Simulation summary

crystal	space group	functional	remark	result
Gd2Fe2O3Se2	I4/mmm	r²SCAN	-	theoretical bandgap energy 0.00 eV
Mn5Pt4Au	P4/mmm	r2SCAN+rVV10	not the ground state	magnetization M 2.23 Bohr magnetons per atom